Task: estimate the LDA result for neutral V_Sn in SnSi3C2Ge2 [C2] (supercell size: 32 atoms, reference: pure elements) (remark: doubtful: it includes the strain energy of another functional's geometry).
Answer: formation enthalpy 2.44 eV

Q: What does r²SCAN give for Hg_Al (8-fold site) in Ca3Ag2Al9 [C2/m] (substituted fraction x = 1/18)?
A: The substitution energy is -0.10 eV.

Task: estimate the PBEsol result for V5Ga2C3 [R-3m].
Answer: average DOS within approximately ±0.4 eV of the Fermi level 0.542 states/eV per atom

Task: estimate the PET-OMAD-S (machine-learned potential) result for neutral V_Nb in TaNb2WS8 [Imm2] (supercell size: 24 atoms, reference: pure elements) (remark: doubtful: it includes the strain energy of another functional's geometry).
Answer: formation enthalpy 6.01 eV

Q: What does r²SCAN give for Ni3Sn [I4/mmm]?
A: The cell length a is 3.774 Å, the unit-cell edge length c is 7.055 Å, the volumetric mass density is 9.741 g/cm^3, the mean nearest-neighbour (NN) spacing is 2.583 Å and the smallest interatomic separation is 2.583 Å.

Task: estimate the HSE06 result for Ca4SbTe2Br [Cccm].
Answer: theoretical VBM–CBM gap 1.28 eV

Task: estimate the r2SCAN+SOC result for Al substituting for Ga (site 2 of 5) in In3Ga5As7Sb [P1] (1 in 10) (remark: doubtful: it includes the strain energy of another functional's geometry).
Answer: substitution energy -0.33 eV

Task: estimate the PBEsol result for Sn_Ir in Ba2IrO4 [I4/mmm] (substituted fraction x = 1/5).
Answer: average DOS within approximately ±0.4 eV of the Fermi level 0.373 states/eV per atom

Task: estimate the HSE06 result for P_B in LaRu2In2B [P4/mmm] (substituted fraction x = 1/4) (remark: doubtful: it includes the strain energy of another functional's geometry).
Answer: substitution energy -1.08 eV

Task: estimate the HSE06 result for the (1 1 0) surface of Ni4ZnAl3 [P4/mmm] (t_film = 6.1 Å).
Answer: vacuum work function 4.83 eV

Q: What does HSE06 give for Al_Sn in MgAg2Sn [P4/mmm] (substituted fraction x = 1/8)?
A: The substitution energy is 0.12 eV.

Q: What does r²SCAN give for neutral V_Si (next to 3 Ge and 1 Si) in Ge3Si4C3 [Cm] (supercell size: 30 atoms, reference: pure elements)?
A: The formation enthalpy is 0.99 eV.

Task: estimate the rVV10 result for neutral v_S (next to 1 Hf and 2 V) in Hf3VS2Se6 [Cm] (supercell size: 36 atoms, reference: pure elements).
Answer: formation enthalpy 1.69 eV

Task: estimate the LDA result for a sheet of NbS2 [R-3m] (4 layers).
Answer: vacuum work function 5.58 eV

Task: estimate the PBEsol result for Pt2CoAl3 [P4/mmm].
Answer: cell volume per atom 13.3 A^3/atom

Task: estimate the BEEF-vdW result for Si_Sb (next to 4 Ga) in Ga5AlAs4Sb2 [P3m1] (substituted fraction x = 1/8) (remark: doubtful: it includes the strain energy of another functional's geometry).
Answer: substitution energy 0.36 eV